DFT results

- Na2YInO4 (space group P2/m): vdW-DF2 calculated E_g 2.16 eV